Computed values

At the r2SCAN level, Ti$_3$WC$_4$ [I4/mmm] shows a formation energy of -0.79 eV/atom.

At the r2SCAN+U level, Rb$_2$BaFeCrO$_8$ [R3m] shows a formation energy of -1.93 eV/atom.

At the r2SCAN level, Cu$_{10}$Si$_3$ [P$\bar{4}$3m] shows a formation energy of -0.01 eV/atom.

According to r2SCAN, HfBeB [P$\bar{6}$m2] has a formation energy of -0.66 eV/atom.

According to HSE06, Sr$_2$HfZrN$_4$ [R$\bar{3}$m] has a formation energy of -1.41 eV/atom.

At the PBEsol level, MgHfH$_4$ [R$\bar{3}$m] shows a formation energy of -0.41 eV/atom.

At the r2SCAN level, KSr$_3$Ti$_2$Ta$_2$O$_{12}$ [P$\bar{4}$m2] shows a formation energy of -3.28 eV/atom.

At the r2SCAN level, ScNb$_3$O$_6$ [P$\bar{6}$2m] shows a formation energy of -2.93 eV/atom.